First-principles data

ferrous tantalate (space group No. 12), neutral vacancy on the Ta sublattice (VTa), periodic cell with 36 atoms by vdW-DF-cx → net spin moment of the cell 19 μB, largest spin moment on one atom 4.009 μB
CsCeCdSe$_{3}$ (space group No. 63), Ba substituting for Cs (BaCs), sublattice concentration 1/6 by HSE06 (remark: doubtful: the k-mesh, or the interpolation on it, may be too coarse) → net spin moment of the cell 5 μB, largest spin moment on one atom 0.989 μB
Sr$_{3}$La$_{4}$O$_{9}$ (space group No. 146), neutral Sr antisite on the La site (SrLa) (site 2 of 4), periodic cell with 32 atoms by HSE06 → net spin moment of the cell 1 μB, largest spin moment on one atom 0.152 μB
tristrontium diarsenide (space group No. 12), Ge substituting for As (GeAs), sublattice concentration 1/14 by LDA (remark: doubtful: the moment doesn't fit the electron count, so bands are partly filled on this k-mesh) → net spin moment of the cell 1.145 μB, largest spin moment on one atom 0.454 μB
Rb$_{2}$HgC$_{4}$N$_{4}$ (space group No. 227), B substituting for C (BC), sublattice concentration 1/16 by r2SCAN → net spin moment of the cell 1 μB, largest spin moment on one atom 0.133 μB
MnCr$_{2}$GeS$_{6}$ (space group No. 146), neutral H at an interstitial site (H$_{\mathrm{i}}$), periodic cell with 30 atoms by r2SCAN+rVV10 → net spin moment of the cell 32 μB, largest spin moment on one atom 4.301 μB
Mg2SiO4 (space group Fd-3m), Au substituting for Si, 1 in 8 by PBEsol → net spin moment of the cell 3 μB, largest spin moment on one atom 0.960 μB
Ti2CoGa (space group P4/mmm), Ru substituting for Co, 1 in 8 by PBEsol (remark: doubtful) → net spin moment of the cell 2.104 μB
BaHOCl (space group Pnma), neutral Cl vacancy, 32-atom cell by PBEsol → net spin moment of the cell 1 μB, largest spin moment on one atom 0.027 μB
HfIrRh$_{2}$ (space group No. 123), Co substituting for Rh (CoRh), sublattice concentration 1/16 by r2SCAN (remark: doubtful) → net spin moment of the cell 1.418 μB, largest spin moment on one atom 1.737 μB
LaLuCu$_{2}$O$_{2}$Se$_{2}$ (space group No. 99), neutral Cu antisite on the Lu site (CuLu), periodic cell with 32 atoms by r2SCAN (remark: doubtful: the moment doesn't fit the electron count, so bands are partly filled on this k-mesh) → net spin moment of the cell 1.013 μB, largest spin moment on one atom 0.639 μB
cupric molybdate-III, Sb substituting for Cu (SbCu), sublattice concentration 1/4 by r2SCAN (remark: not the ground state) → net spin moment of the cell 0.000 μB, largest spin moment on one atom 0.000 μB
PbRuTeO$_{6}$ (space group No. 149), neutral Pb interstitial (Pb$_{\mathrm{i}}$), periodic cell with 27 atoms by BEEF-vdW → net spin moment of the cell 4 μB, largest spin moment on one atom 1.242 μB
Ba$_{2}$ZrGeO$_{6}$ (space group No. 225), neutral Cu at an interstitial site (Cu$_{\mathrm{i}}$), periodic cell with 40 atoms by PBEsol (remark: doubtful) → net spin moment of the cell 0.248 μB, largest spin moment on one atom 0.027 μB
K$_{3}$H$_{2}$F (space group No. 139), neutral vacancy on the H sublattice (VH), periodic cell with 30 atoms by mBEEF → net spin moment of the cell 1.001 μB, largest spin moment on one atom 0.010 μB
Zr$_{2}$Sn$_{3}$S$_{10}$ (space group No. 164), Bi substituting for Sn (BiSn) (site 2 of 2), sublattice concentration 1/9 by r2SCAN (remark: doubtful) → net spin moment of the cell 0.125 μB, largest spin moment on one atom 0.014 μB
CdSnGe$_{2}$O$_{7}$ (space group No. 74), Ag substituting for Cd (AgCd), sublattice concentration 1/4 by BEEF-vdW → net spin moment of the cell 1 μB, largest spin moment on one atom 0.397 μB
K2Zn3O4 (space group C2/c), neutral Zn vacancy (site 1 of 2), 36-atom cell by r2SCAN → net spin moment of the cell 1.983 μB, largest spin moment on one atom 0.202 μB
Fr$_{5}$AgSb$_{2}$ (space group No. 166), Sn substituting for Sb (SnSb), sublattice concentration 1/8 by HSE06 → net spin moment of the cell 1 μB, largest spin moment on one atom 0.245 μB
In7AlP7As (space group Pm), neutral In vacancy (site 4 of 7), 32-atom cell by LDA (remark: doubtful) → net spin moment of the cell 0.001 μB, largest spin moment on one atom 0.000 μB
In$_{3}$Ga$_{2}$As$_{4}$Sb (space group No. 160), Ge substituting for Ga (GeGa) (site 2 of 2), sublattice concentration 1/8 by PBEsol (remark: doubtful) → net spin moment of the cell 0.376 μB, largest spin moment on one atom 0.048 μB
Ba2WO5 (space group Pnma), Pt substituting for W, 1 in 4 by TASK → net spin moment of the cell 2.006 μB, largest spin moment on one atom 0.727 μB
nickel tantalate (space group No. 136), Ge substituting for Ni (GeNi), sublattice concentration 1/4 by r2SCAN+rVV10 → net spin moment of the cell 6 μB, largest spin moment on one atom 1.692 μB
B$_{3}$P$_{2}$Sb (space group No. 156), neutral B antisite on the P site (BP) (site 4 of 4), periodic cell with 48 atoms by HSE06 (remark: doubtful) → net spin moment of the cell 0.500 μB, largest spin moment on one atom 0.033 μB